DFT results

| crystal | space group | system | functional | remark | ionisation energy [eV] |
|---|---|---|---|---|---|
| ZrNCl | R-3m | sheet, 1 layer | LDA | - | 6.91 |
| Bi3SbTe4Se2 | - | two-dimensional (2D) nanosheet | HSE06@PBE | doubtful | 5.62 |
| α-PbO | P4/nmm | sheet, 3 layers | WC | - | 3.96 |
| B1 lithium bromide | - | (001) face, film thickness 8.1 Å | HSE06@PBE | - | 7.37 |